DFT results

When a (100) film of RhRu<sub>5</sub> (about 12 Å thick ({10-11} on the underlying hexagonal axes), with Ni for the outermost Ru) is calculated with HISS, the density of states within about 0.2 eV of the Fermi level is 0.789 states/eV per atom.
We ran HSE06 on the (010) face of CoFe<sub>3</sub>Ni<sub>6</sub> [P2<sub>1</sub>/m, no. 11] (8.0 Å film) and found that its density of states within about 0.2 eV of the Fermi level is 0.209 states/eV per atom, its spin polarisation near the Fermi level is 17.82 % and its largest spin moment on one atom is 3.479 μB.
When the (100) face of Hf<sub>4</sub>MgN<sub>5</sub> [I4/m, no. 87] (10.6 Å film) is calculated with r2SCAN+D3(BJ)-ATM, the density of states within about 0.2 eV of the Fermi level is 0.331 states/eV per atom.
When BFeY [P4/nmm, no. 129] is calculated with rev-vdW-DF2, the density of states within about 0.2 eV of the Fermi level is 1.014 states/eV per atom, the spin polarisation near the Fermi level is -20.24 % and the largest spin moment on one atom is 0.748 μB.
We ran r2SCAN+SOC on the (010) surface of Ba2SrAg [Pnma] (11.1 Å film) and found that its density of states within about 0.2 eV of the Fermi level is 1.409 states/eV per atom.
We ran r2SCAN on the (110) face of CoNi<sub>4</sub> [I4/m, no. 87] (3.9 Å film) and found that its density of states within about 0.2 eV of the Fermi level is 0.857 states/eV per atom, its spin polarisation near the Fermi level is -73.13 % and its largest spin moment on one atom is 2.089 μB.
We ran r2SCAN+SOC on the (100) face of MoNbW<sub>4</sub> [Cmm2, no. 35] (9.5 Å film) and found that its density of states within about 0.2 eV of the Fermi level is 0.757 states/eV per atom.
We ran PBEsol on the (100) surface of SrRu2GeAs [I4mm] (8.5 Å film) and found that its density of states within about 0.2 eV of the Fermi level is 0.854 states/eV per atom.
We ran HSE06 on the (100) face of Cu<sub>3</sub>Pt<sub>4</sub> [I4/mmm, no. 139] (4.1 Å film) and found that its density of states within about 0.2 eV of the Fermi level is 0.622 states/eV per atom.
When the (11-20) surface of InGeTe2 [R-3m] (6.4 Å film) is calculated with PBEsol, the density of states within about 0.2 eV of the Fermi level is 0.328 states/eV per atom.
When the (100) face of AuPdSn<sub>2</sub>Sr [P4/nmm, no. 129] (9.3 Å film) is calculated with HSE06, the density of states within about 0.2 eV of the Fermi level is 0.450 states/eV per atom.
We ran BEEF-vdW on the (10-11) surface of Ir3Rh3Pt [R-3] (11.2 Å film) and found that its density of states within about 0.2 eV of the Fermi level is 1.353 states/eV per atom.
We ran TASK on a sheet of NbS<sub>3</sub>Te<sub>3</sub>W<sub>2</sub> [Cm, no. 8] (1 layer) and found that its density of states within about 0.2 eV of the Fermi level is 0.375 states/eV per atom.
When a (0001) film of Sc3Rh2 (about 11 Å thick, with Hf for the outermost Sc) is calculated with PBEsol, the density of states within about 0.2 eV of the Fermi level is 0.793 states/eV per atom.
When the (001) face of C<sub>3</sub>Nb<sub>2</sub>V<sub>2</sub> [C2/m, no. 12] (14.9 Å film) is calculated with HSE03, the density of states within about 0.2 eV of the Fermi level is 0.397 states/eV per atom.
When the (010) surface of Ca2Zn3In [Cm] (9.1 Å film) is calculated with r2SCAN+D3(BJ)-ATM, the density of states within about 0.2 eV of the Fermi level is 0.591 states/eV per atom.
We ran TASK on P [P-3m1] and found that its density of states within about 0.2 eV of the Fermi level is 0.131 states/eV per atom.
We ran r2SCAN+SOC on the (0001) face of Ca<sub>2</sub>RuZn<sub>6</sub> [P-3m1, no. 164] (5.8 Å film) and found that its density of states within about 0.2 eV of the Fermi level is 0.550 states/eV per atom.
When a (001) film of Cr<sub>2</sub>S<sub>4</sub>Zr (about 11 Å thick (on the ordered crystal's own axes), with O for the outermost S) is calculated with PBEsol, the density of states within about 0.2 eV of the Fermi level is 0.356 states/eV per atom, the spin polarisation near the Fermi level is 0.34 % and the largest spin moment on one atom is 2.466 μB.
When the (110) face of Te<sub>4</sub>Ti [P4/mcc, no. 124] (18.2 Å film) is calculated with mBEEF, the density of states within about 0.2 eV of the Fermi level is 0.254 states/eV per atom.
We ran PBEsol on CoRh [I4<sub>1</sub>/amd, no. 141] and found that its density of states within about 0.2 eV of the Fermi level is 1.626 states/eV per atom, its mean Fermi velocity is 2.848 10⁵ m/s, its spin polarisation near the Fermi level is -4.41 % and its largest spin moment on one atom is 1.444 μB.
When MgPt2Zn2Ga2 [R-3m] is calculated with r2SCAN+D3(BJ)-ATM, the density of states within about 0.2 eV of the Fermi level is 0.220 states/eV per atom.
We ran PBEsol on CoPd<sub>2</sub>Pt<sub>2</sub> [I4/mmm, no. 139] and found that its density of states within about 0.2 eV of the Fermi level is 1.184 states/eV per atom, its spin polarisation near the Fermi level is -20.14 %, its shear modulus (Hill average) is 93.17 GPa, its Young's modulus (Hill average) is 247.1 GPa, its elastic constant C11 is 426.5 GPa and its elastic constant C12 is 119.1 GPa.
When the (010) face of Au<sub>4</sub>PdSc [C2/m, no. 12] (17.3 Å film) is calculated with PBEsol, the density of states within about 0.2 eV of the Fermi level is 0.420 states/eV per atom.